Simulation summary

With RPBE, we obtain for Pd lattice-matched in-plane to an Mo(100) substrate (remark: the same calculation in r2SCAN+rVV10 missed its lab check on wetting; this method wrongly makes the bulk metal magnetic) a differential formation energy per atom of monolayer 1, unstrained bulk metal reference (wetting if negative) of -0.88 eV, an incremental formation energy per atom of layer 2 vs. unstrained bulk metal of -0.13 eV, an incremental formation energy per atom of layer 3 vs. unstrained bulk metal of 0.18 eV and a change in surface free energy from the first ML at 0 K, with the metal chemical potential set to the bulk metal of -1.39 J/m2. Calculations on pseudomorphic Rh on Ag(111) with RPBE (remark: the same calculation in r2SCAN+rVV10 missed its lab check on wetting) yield a differential formation energy per atom of monolayer 1, unstrained bulk metal reference (wetting if negative) of 1.10 eV, an incremental formation energy per atom of layer 2 vs. unstrained bulk metal of 0.11 eV, an incremental formation energy per atom of layer 3 vs. unstrained bulk metal of 0.22 eV, a change in surface free energy from the first ML at 0 K, with the metal chemical potential set to the bulk metal of 2.29 J/m2, a −E_ads per atom for the first monolayer, relative to free atoms (positive = bound) of 3.89 eV and a ΔE_bury per atom (first ML beneath one substrate layer) of -0.42 eV. With RPBE, we obtain for Os lattice-matched in-plane to an Ru(0001) substrate (remark: the same calculation in r2SCAN+rVV10 missed its lab check on wetting) a differential formation energy per atom of monolayer 1, unstrained bulk metal reference (wetting if negative) of 0.13 eV, an incremental formation energy per atom of layer 2 vs. unstrained bulk metal of -0.01 eV, an incremental formation energy per atom of layer 3 vs. unstrained bulk metal of 0.02 eV, a change in surface free energy from the first ML at 0 K, with the metal chemical potential set to the bulk metal of 0.32 J/m2, a −E_ads per atom for the first monolayer, relative to free atoms (positive = bound) of 7.46 eV and a ΔE_bury per atom (first ML beneath one substrate layer) of -0.16 eV. With rev-vdW-DF2, we obtain for a coherently strained Hf film on bare MgO(100) (remark: the same calculation in r2SCAN+rVV10 missed its lab check on wetting) a differential formation energy per atom of monolayer 1, unstrained bulk metal reference (wetting if negative) of 1.50 eV, an incremental formation energy per atom of layer 2 vs. unstrained bulk metal of -0.29 eV, an incremental formation energy per atom of layer 3 vs. unstrained bulk metal of 0.12 eV, a change in surface free energy from the first ML at 0 K, with the metal chemical potential set to the bulk metal of 2.72 J/m2 and a −E_ads per atom for the first monolayer, relative to free atoms (positive = bound) of 4.98 eV.